DFT results

| compound | space group | case | functional | Cr–O distance to the 2 nearest O neighbors [angstrom] | spring constant along the Cr–O axis for each of the 2 nearest O atoms [eV/Å²] | chromium–oxygen separation for the 3rd to 6th closest neighbouring oxygen atoms [angstrom] | radial force constant per pair for the 3rd to 6th shortest Cr–O distances [eV/Å²] |
|---|---|---|---|---|---|---|---|
| rutile tin(IV) oxide | No. 136 | point defect Cr<sub>Sn</sub>, neutral charge state, spin magnetic moment 2 μ<sub>B</sub> | HSE06 | 1.93 | 1.3 | 1.95 | 3.0 |